{"formula": "tetragonal TiWO4", "sg": "No. 109", "xc": "r²SCAN+U", "crystal density [g/cm³]": 7.39}
{"formula": "tetragonal V2Ga5", "sg": "No. 127", "xc": "PBE", "bulk elastic modulus [GPa]": 114}
{"formula": "monoclinic ScRe2O6", "sg": "No. 14", "xc": "r²SCAN", "average volume per atom [Å³ per atom]": 11.1}
{"formula": "rhombohedral CaGeF6", "sg": "No. 148", "xc": "r²SCAN", "ion-clamped dielectric constant (r²SCAN)": 1.97}
{"formula": "rhombohedral AcPaO4", "sg": "No. 166", "xc": "r²SCAN", "crystal density [g/cm³]": 9.69, "atomization energy per atom [eV/atom]": 7.49}
{"formula": "orthorhombic GdTa2Ge", "sg": "No. 63", "xc": "r²SCAN", "bulk elastic modulus [GPa]": 122}
{"formula": "orthorhombic FeTaV2O8", "sg": "No. 65", "case": "double counting: following, kelvin: 600", "xc": "PBEsol+DMFT at 600 K", "magnetic-ion contribution to the states at the poorer edge of that gap [%]": 0.0}
{"formula": "triclinic Zr8Mo4O16(PO5)(PO4)7", "sg": "No. 1", "xc": "r²SCAN+U", "formation energy from the elements [eV/atom]": -2.83}